First-principles data

| Formula | Space group | System | Theory | Remark | Result | experiment |
|---|---|---|---|---|---|---|
| N3Cl | Cmc21, no. 36 | at 4 GPa | HSE06+D3 | - | longest distance from Cl to its first shell of neighbours 1.713 Å; change in volume -22.57 % | - |
| La2AsN | Imma, no. 74 | - | MACE-MPA-0+D3(BJ) (machine-learned potential) | - | energy of formation -1.29 eV/atom | - |
| Sn6S2OTe3 | C2/m, no. 12 | - | r²SCAN | - | volume 26.4 Å³/atom | - |
| NiAl3 | P63/mmc, no. 194 | on the lattice of IrAl3 | rSCAN | - | theoretical band gap 0.00 eV | unstrained NiAl3 (Pnma): band gap = 0 eV (metallic, no gap) |
| Ga3Al5PAs7 | R3m, no. 160 | at 4.5 GPa | PBEsol+D3 | - | hole mass (harmonic mean over directions) 0.247 m_e | - |
| CsTe | P-62m, no. 189 | at 0.5 GPa | r²SCAN | - | lattice constant a 10.45 Å; lattice constant c 6.674 Å; density 4.112 g/cm³; mean distance to the nearest neighbour 3.323 Å; mean distance from the Cs site to its 6 nearest neighbours 3.874 Å | - |
| beta′-TiCu4 | - | +3% biaxial strain in the (001) plane | mBEEF | - | density of states within about 0.2 eV of the Fermi level 0.443 states/eV per atom | - |
| PbHgTe2 | C2/m, no. 12 | - | r2SCAN-L | - | density of states within about 0.2 eV of the Fermi level 0.276 states/eV per atom | - |
| IrRu7 | Fm-3m, no. 225 | - | GGA-PBEsol | - | density of states within about 0.2 eV of the Fermi level 0.978 states/eV per atom | - |
| Sr2Au3Ag4 | Fmmm, no. 69 | - | HSE12 | - | density of states within about 0.2 eV of the Fermi level 0.261 states/eV per atom | - |
| UCu2P2O10 | C2/m | - | HSE | - | energy of formation -2.25 eV/atom | - |
| YMnFeGe2 | I-4m2, no. 119 | +0.75% biaxial strain in the (001) plane | GGA-PBEsol | - | density of states within about 0.2 eV of the Fermi level 0.464 states/eV per atom; spin polarisation near the Fermi level -10.44 %; largest spin moment on one atom 2.363 μB; magnetocrystalline anisotropy (positive for an easy axis) 0.088 meV/atom; magnetocrystalline anisotropy per volume (positive for an easy axis) 0.880 MJ/m³; orbital moment of the most magnetic element 0.024 μB | - |
| Hf3Ru4Al | R-3m | - | PET-OMat-S (machine-learned potential) | - | elastic constant C44 101.8 GPa; Poisson's ratio (Hill average) 0.294; longitudinal speed of sound in a polycrystal 5.083 km/s; transverse speed of sound in a polycrystal 2.745 km/s; elastic Debye temperature 360.6 K | - |
| InGaPSb | P2221, no. 17 | +1% biaxial strain in the (001) plane | PBEsol0 | doubtful: the run may have ended in a false, metastable or unconverged electronic or spin state | theoretical smallest direct gap 0.455 eV | - |
| Co3GeSi | Cmcm | -2.4% biaxial strain in the (001) plane | PET-OMat-S (machine-learned potential) | - | energy relative to the unstrained cell 13.26 meV/atom; mean in-plane stress, positive in tension -7.565 GPa | - |
| Al4Fe2IrRh | P4/mmm | on the lattice of Ti4Fe2IrRh | r²SCAN | - | theoretical band gap 0.00 eV | - |
| RhAg3Cu4 | I4/mmm, no. 139 | - | MACE-MPA-0 (machine-learned potential) | - | volume 14.6 Å³/atom | - |
| Fe3Zn | R-3m, no. 166 | - | r²SCAN | - | net moment 1.90 μB/atom | - |
| DyRuNi | Imma, no. 74 | - | GGA-PBEsol | - | volume 15.8 Å³/atom | - |
| Fe3Al | Fm-3m | - | HISS | - | theoretical band gap 0.00 eV | band gap = 0 eV (metallic, no gap) |
| TaAs | I41md | +2% uniaxial strain along [100] | GGA-PBEsol | - | energy relative to the unstrained cell 3.704 meV/atom; uniaxial stress, positive in tension 3.682 GPa | - |
| HfTi3Sn2 | P-3m1, no. 164 | - | MS-B86bl | - | volume 19.1 Å³/atom | - |
| RaNiCl6 | R-3m, no. 166 | on the lattice of RaPdCl6 | PET-MAD-S 1.6 (machine-learned potential) | - | elastic constant C44 12.42 GPa; Poisson's ratio (Hill average) 0.259; longitudinal speed of sound in a polycrystal 2.941 km/s; transverse speed of sound in a polycrystal 1.678 km/s; elastic Debye temperature 184.9 K | - |
| 1T-NbSe2 | P-3m1 | -1.2% uniaxial strain along [11-20] | r2SCAN+D3(BJ) | - | lattice constant a 3.479 Å; lattice constant c 6.257 Å; density 6.400 g/cm³; mean distance to the nearest neighbour 2.594 Å; shortest distance from Nb to its first shell of neighbours 2.594 Å; longest distance from Nb to its first shell of neighbours 2.599 Å | unstrained NbSe2 (1T, P-3m1): a = 3.53, c = 6.29 Å; unstrained NbSe2 (hexagonal, high-temperature form): density = 6.46 g/cm³ |